Computed values

| formula | symmetry | case | functional | surface formation energy [J/m²] |
|---|---|---|---|---|
| plutonium(III) oxyfluoride (100) surface | P4/nmm | 3.9 Å film | GGA-PBEsol | 0.8 |
| In6 Ti5 (001) surface | Immm | 19.8 Å film | PET-OMat-S (machine-learned potential) | 1.2 |